transition-state theory on rev-vdW-DF2//r2SCAN+rVV10 run on ZnF2(110) plus one ZnF2 unit, ligand transfer F* + AlCl(CH3)2 → CH3* + AlFCl(CH3), which hands CH3 to the added Zn atom (originally bonded to 5 F), periodic surface cell, 1.65 nm² in area (remark: r2SCAN+rVV10 missed its lab check on barriers; a higher saddle may lie on the way; a surface atom is also pulled from its site; the products lie above the transition state) finished: log10 of the surface reaction rate constant in s⁻¹ at 150 °C, from the adsorbed state = 9.8, log10 of the surface reaction rate constant in s⁻¹ at 250 °C, from the adsorbed state = 10.4, log10 of the surface reaction rate constant in s⁻¹ at 350 °C, from the adsorbed state = 10.8